Task: estimate the r2SCAN result for Gd3InN (space group Pm-3m).
Answer: interband ε2 (0.5 eV) 4.8, interband ε2 (0.75 eV) 8.4, interband ε2 (1 eV) 12, interband ε2 (1.25 eV) 16, interband ε2 (1.5 eV) 16 and interband ε2 (2 eV) 22

Task: estimate the r2SCAN result for FeCo4 (space group I4/m).
Answer: interband ε2 (0.5 eV) 68, interband ε2 (0.75 eV) 27, interband ε2 (1 eV) 16, interband ε2 (1.25 eV) 8.3, interband ε2 (1.5 eV) 8.2 and interband ε2 (2 eV) 12

Q: What does r2SCAN give for Ru5InSi4 (space group P4/mmm)?
A: The interband ε2 (0.5 eV) is 43, the interband ε2 (0.75 eV) is 27, the interband ε2 (1 eV) is 17, the interband ε2 (1.25 eV) is 12, the interband ε2 (1.5 eV) is 13 and the interband ε2 (2 eV) is 14.

Q: What does r2SCAN give for PtAu5 (space group Cmmm)?
A: The interband ε2 (3 eV) is 7.9 and the interband ε2 (5 eV) is 5.6.

Q: What does r2SCAN give for Ca4Pd2Zn3 (space group C2/m)?
A: The interband ε2 (0.5 eV) is 69, the interband ε2 (0.75 eV) is 54, the interband ε2 (1 eV) is 36, the interband ε2 (1.25 eV) is 25, the interband ε2 (1.5 eV) is 18 and the interband ε2 (2 eV) is 8.4.

Task: estimate the r2SCAN result for MgWRu2 (space group Fm-3m).
Answer: interband ε2 (3 eV) 41 and interband ε2 (5 eV) 10

Task: estimate the r2SCAN result for Y2MgAu3Al4 (space group P-4m2).
Answer: interband ε2 (3 eV) 11 and interband ε2 (5 eV) 6.3

Task: estimate the r²SCAN+rVV10 result for Ag2HgSnSe4 (space group Pmn21).
Answer: interband ε2 (0.5 eV) 2.8, interband ε2 (0.75 eV) 2.8, interband ε2 (1 eV) 2.7, interband ε2 (1.25 eV) 2.9, interband ε2 (1.5 eV) 3.2 and interband ε2 (2 eV) 3.8

Q: What does r2SCAN give for ZrAlGe (space group Cmcm)?
A: The interband ε2 (3 eV) is 20 and the interband ε2 (5 eV) is 13.

Task: estimate the r2SCAN result for MgPd3Al2 (space group P4/mmm).
Answer: interband ε2 (0.5 eV) 38, interband ε2 (0.75 eV) 28, interband ε2 (1 eV) 24, interband ε2 (1.25 eV) 9.1, interband ε2 (1.5 eV) 4.9 and interband ε2 (2 eV) 3.5

Task: estimate the r2SCAN result for Ba3Mg2In4 (space group C2/m).
Answer: interband ε2 (3 eV) 11 and interband ε2 (5 eV) 4.3

Task: estimate the r²SCAN+rVV10 result for LaSnSb (space group Cmcm).
Answer: interband ε2 (0.5 eV) 74, interband ε2 (0.75 eV) 54, interband ε2 (1 eV) 44, interband ε2 (1.25 eV) 33, interband ε2 (1.5 eV) 25 and interband ε2 (2 eV) 20